orthorhombic triiron boride(201)
functional: DFT (r2SCAN)
surface energy per unit area: 2.7 J m⁻²

ordered InSb0.25As0.75(010) (space group Pmn21)
functional: r2SCAN+rVV10
surface energy per unit area: 0.6 J m⁻²

Al2SnZr(111) (space group I4/mmm)
functional: DFT (r2SCAN)
surface energy per unit area: 1.0 J m⁻²

Al3LuNi2(10-10) (space group P6/mmm), no spin
functional: DFT (r2SCAN)
surface energy per unit area: 1.6 J m⁻²

Al17H3P18(100) (space group Cm)
functional: DFT (r2SCAN)
surface energy per unit area: 0.9 J m⁻²

LaN6ScW2(22-1) (space group C2/c)
functional: DFT (r2SCAN)
surface energy per unit area: 1.1 J m⁻²

lanthanum vanadate(118) (space group I41/a)
functional: r2SCAN+rVV10
remark: perhaps lowered by a distortion
surface energy per unit area: 1.0 J m⁻²

Ni(NO3)2 (space group P-1), (01-1) surface
functional: DFT-PBEsol
surface energy per unit area: 0.1 J m⁻²

orthorhombic cesium lead tribromide(001)
functional: r2SCAN+rVV10
surface energy per unit area: 0.2 J m⁻²

AlH2RuTh(10-12) (space group P63/mmc)
functional: DFT (r2SCAN)
surface energy per unit area: 1.2 J m⁻²

Mo2RuTi2(215) (space group I4/mmm)
functional: DFT (r2SCAN)
surface energy per unit area: 3.0 J m⁻²

MgNiIr5CdB2 (space group Cmmm), (100) surface, no spin
functional: r2SCAN+U
surface energy per unit area: 1.9 J m⁻²

DyNa2O6Re(001) (space group P21/c)
functional: DFT (r2SCAN)
remark: may be polar
surface energy per unit area: 1.4 J m⁻²

Ga3VZn3(0001) (space group R-3m)
functional: DFT (r2SCAN)
surface energy per unit area: 1.0 J m⁻²

Cu11FeO16RbSr3(001) (space group Cm)
functional: DFT (r2SCAN)
remark: may be polar
surface energy per unit area: 0.8 J m⁻²

arsenic(III) telluride(021) (space group P21/c)
functional: r2SCAN+rVV10
surface energy per unit area: 0.3 J m⁻²

CaGd2O3 (space group I4/mmm), (110) surface
functional: DFT (r2SCAN)
surface energy per unit area: 0.9 J m⁻²

Na5SbSe8W(511) (space group Fdd2)
functional: r2SCAN+rVV10
remark: perhaps lowered by a distortion
surface energy per unit area: 0.3 J m⁻²

GeMo2O5(010) (space group C2/c)
functional: r2SCAN+U
surface energy per unit area: 1.4 J m⁻²

Cl2F2RbTl3(01-15) (space group R-3m)
functional: r2SCAN+rVV10
surface energy per unit area: 0.2 J m⁻²

Ga2GeZr(191) (space group Cmcm)
functional: DFT (r2SCAN)
surface energy per unit area: 1.3 J m⁻²

sulvanite-type Cu3TaS4 (space group P-43m), (100) surface
functional: DFT (r2SCAN)
surface energy per unit area: 0.5 J m⁻²

Al2O6Se(110) (space group P42/mnm)
functional: DFT (r2SCAN)
surface energy per unit area: 1.3 J m⁻²

ε-iron monosilicide(100) (space group P213), no spin
functional: DFT-PBEsol
surface energy per unit area: 2.7 J m⁻²